Calculated properties

r2SCAN run on tetragonal Li2BaSiS4 [#121] finished: hydrostatic piezoelectric coefficient dh = 0.0 pC/N, maximum shear-mode piezoelectric charge coefficient = 10.3 pC/N, maximum thickness-shear mode (TSM) coupling k² = 2.2 %
r²SCAN+rVV10 run on monoclinic RaSrMg2S4 [#8] finished: hydrostatic piezoelectric coefficient dh = 1.8 pC/N, maximum shear-mode piezoelectric charge coefficient = 40.7 pC/N, maximum thickness-shear mode (TSM) coupling k² = 8.0 %
r2SCAN run on CdTiO3 [Pna21] finished: hydrostatic piezoelectric coefficient dh = 27.7 pC/N, minimum principal strain per unit electric field along the polar axis = -11.4 pC/N, maximum shear-mode piezoelectric charge coefficient = 46.9 pC/N, maximum thickness-shear mode (TSM) coupling k² = 14.3 %
r2SCAN run on cubic ZrOS [#198] finished: hydrostatic piezoelectric coefficient dh = 0.0 pC/N, maximum shear-mode piezoelectric charge coefficient = 9.4 pC/N, maximum thickness-shear mode (TSM) coupling k² = 3.4 %
r2SCAN run on orthorhombic Ba3Ce2O7 [#36] finished: hydrostatic piezoelectric coefficient dh = 1.2 pC/N, minimum principal strain per unit electric field along the polar axis = -4.8 pC/N, maximum shear-mode piezoelectric charge coefficient = 8.0 pC/N, maximum thickness-shear mode (TSM) coupling k² = 0.8 %
r2SCAN run on CaMgAsH [P3m1] finished: hydrostatic piezoelectric coefficient dh = 144.2 pC/N, minimum principal strain per unit electric field along the polar axis = -36.2 pC/N, maximum shear piezoelectric coefficient over all crystal orientations = 195.2 pC/N, maximum thickness-shear mode (TSM) coupling k² = 57.6 %
r2SCAN run on monoclinic Li2W4O13 [#5] finished: hydrostatic piezoelectric coefficient dh = 11.1 pC/N, minimum principal strain per unit electric field along the polar axis = -18.4 pC/N, maximum shear-mode piezoelectric charge coefficient = 37.9 pC/N, maximum thickness-shear mode (TSM) coupling k² = 9.9 %
r2SCAN run on monoclinic CsNbWO6 [#9] finished: hydrostatic piezoelectric coefficient dh = 23.1 pC/N, maximum shear-mode piezoelectric charge coefficient = 105.5 pC/N, maximum thickness-shear mode (TSM) coupling k² = 44.2 %
r²SCAN+rVV10 run on monoclinic Zn(OH)I [#9] finished: hydrostatic piezoelectric coefficient dh = 0.9 pC/N, maximum shear-mode piezoelectric charge coefficient = 12.4 pC/N, maximum thickness-shear mode (TSM) coupling k² = 2.4 %
r²SCAN+rVV10 run on orthorhombic Na2GeBr4 [#42] finished: hydrostatic piezoelectric coefficient dh = 10.0 pC/N, minimum principal strain per unit electric field along the polar axis = 0.2 pC/N, maximum shear-mode piezoelectric charge coefficient = 15.9 pC/N, maximum thickness-shear mode (TSM) coupling k² = 5.6 %
r2SCAN run on orthorhombic Sm4O4S3 [#38] finished: hydrostatic piezoelectric coefficient dh = 0.2 pC/N, minimum principal strain per unit electric field along the polar axis = -0.5 pC/N, maximum shear-mode piezoelectric charge coefficient = 18.5 pC/N, maximum thickness-shear mode (TSM) coupling k² = 4.2 %
r2SCAN run on trigonal La2NSeF [#156] finished: hydrostatic piezoelectric coefficient dh = 1.0 pC/N, minimum principal strain per unit electric field along the polar axis = -2.1 pC/N, maximum shear-mode piezoelectric charge coefficient = 11.8 pC/N, maximum thickness-shear mode (TSM) coupling k² = 2.9 %
r²SCAN+rVV10 run on tetragonal Ag2CdI4 [#121] finished: hydrostatic piezoelectric coefficient dh = 0.0 pC/N, maximum shear-mode piezoelectric charge coefficient = 34.4 pC/N, maximum thickness-shear mode (TSM) coupling k² = 10.4 %
r2SCAN run on rhombohedral Ce5Sm2O13 [#160] finished: hydrostatic piezoelectric coefficient dh = 1.2 pC/N, minimum principal strain per unit electric field along the polar axis = -1.3 pC/N, maximum shear-mode piezoelectric charge coefficient = 7.8 pC/N, maximum thickness-shear mode (TSM) coupling k² = 1.4 %
r2SCAN run on hexagonal Sm3CuSnS7 [#173] finished: hydrostatic piezoelectric coefficient dh = 11.7 pC/N, minimum principal strain per unit electric field along the polar axis = -14.7 pC/N, maximum shear-mode piezoelectric charge coefficient = 43.9 pC/N, maximum thickness-shear mode (TSM) coupling k² = 14.6 %
r2SCAN run on monoclinic RbLiSiO3 [#9] finished: hydrostatic piezoelectric coefficient dh = 7.5 pC/N, maximum shear-mode piezoelectric charge coefficient = 21.6 pC/N, maximum thickness-shear mode (TSM) coupling k² = 5.4 %
r²SCAN+rVV10 run on monoclinic LiY3SiSe6S [#4] finished: hydrostatic piezoelectric coefficient dh = 13.0 pC/N, minimum principal strain per unit electric field along the polar axis = -22.3 pC/N, maximum shear-mode piezoelectric charge coefficient = 61.8 pC/N, maximum thickness-shear mode (TSM) coupling k² = 25.0 %
r2SCAN run on rhombohedral LiMgH3 [#161] finished: hydrostatic piezoelectric coefficient dh = 5.2 pC/N, minimum principal strain per unit electric field along the polar axis = 1.5 pC/N, maximum shear-mode piezoelectric charge coefficient = 1.2 pC/N, maximum thickness-shear mode (TSM) coupling k² = 0.1 %
r2SCAN run on cubic KMgBO3 [#198] finished: hydrostatic piezoelectric coefficient dh = 0.0 pC/N, maximum shear-mode piezoelectric charge coefficient = 3.0 pC/N, maximum thickness-shear mode (TSM) coupling k² = 0.5 %
r2SCAN run on hexagonal CuSc3SiS7 [#173] finished: hydrostatic piezoelectric coefficient dh = 5.8 pC/N, minimum principal strain per unit electric field along the polar axis = -5.1 pC/N, maximum shear-mode piezoelectric charge coefficient = 19.4 pC/N, maximum thickness-shear mode (TSM) coupling k² = 4.0 %
r²SCAN+rVV10 run on tetragonal Ba4H4ICl3 [#99] finished: hydrostatic piezoelectric coefficient dh = 8.5 pC/N, minimum principal strain per unit electric field along the polar axis = -2.7 pC/N, maximum shear-mode piezoelectric charge coefficient = 13.2 pC/N, maximum thickness-shear mode (TSM) coupling k² = 2.2 %
r2SCAN run on orthorhombic Bi2(IO3)3(IO4) [#19] finished: hydrostatic piezoelectric coefficient dh = 0.0 pC/N, maximum shear-mode piezoelectric charge coefficient = 12.8 pC/N, maximum thickness-shear mode (TSM) coupling k² = 0.9 %
r2SCAN run on Mg3TeO6 [R3] finished: hydrostatic piezoelectric coefficient dh = 1.1 pC/N, minimum principal strain per unit electric field along the polar axis = -0.5 pC/N, maximum shear-mode piezoelectric charge coefficient = 3.7 pC/N, maximum thickness-shear mode (TSM) coupling k² = 1.4 %
r2SCAN run on hexagonal KBH4 [#186] finished: hydrostatic piezoelectric coefficient dh = 2.1 pC/N, minimum principal strain per unit electric field along the polar axis = -15.8 pC/N, maximum shear-mode piezoelectric charge coefficient = 44.5 pC/N, maximum thickness-shear mode (TSM) coupling k² = 20.8 %
r2SCAN run on SrCdAsH [P3m1] finished: hydrostatic piezoelectric coefficient dh = 24.5 pC/N, minimum principal strain per unit electric field along the polar axis = -5.2 pC/N, maximum shear piezoelectric coefficient over all crystal orientations = 34.4 pC/N, maximum thickness-shear mode (TSM) coupling k² = 15.8 %
r2SCAN run on orthorhombic Li2CaSiO4 [#31] finished: hydrostatic piezoelectric coefficient dh = 0.2 pC/N, minimum principal strain per unit electric field along the polar axis = -5.4 pC/N, maximum shear-mode piezoelectric charge coefficient = 43.4 pC/N, maximum thickness-shear mode (TSM) coupling k² = 22.9 %
r2SCAN run on trigonal Na2LiNb3O9 [#158] finished: hydrostatic piezoelectric coefficient dh = 13.1 pC/N, minimum principal strain per unit electric field along the polar axis = -0.2 pC/N, maximum shear-mode piezoelectric charge coefficient = 164.1 pC/N, maximum thickness-shear mode (TSM) coupling k² = 66.5 %
r2SCAN run on BiCd2O2(AsO4) [Cmc21] finished: hydrostatic piezoelectric coefficient dh = 11.3 pC/N, minimum principal strain per unit electric field along the polar axis = -5.0 pC/N, maximum shear-mode piezoelectric charge coefficient = 14.6 pC/N, maximum thickness-shear mode (TSM) coupling k² = 4.6 %
r2SCAN run on cubic Na3VO4 [#215] finished: hydrostatic piezoelectric coefficient dh = 0.0 pC/N, maximum shear-mode piezoelectric charge coefficient = 21.9 pC/N, maximum thickness-shear mode (TSM) coupling k² = 20.1 %
r²SCAN+rVV10 run on CsBe2Cl5 [P31m] finished: hydrostatic piezoelectric coefficient dh = 10.0 pC/N, minimum principal strain per unit electric field along the polar axis = -0.2 pC/N, maximum shear-mode piezoelectric charge coefficient = 10.0 pC/N, maximum thickness-shear mode (TSM) coupling k² = 2.4 %
r2SCAN run on CaMgOsH6 [F-43m] finished: hydrostatic piezoelectric coefficient dh = 0.0 pC/N, maximum shear-mode piezoelectric charge coefficient = 28.1 pC/N, maximum thickness-shear mode (TSM) coupling k² = 18.0 %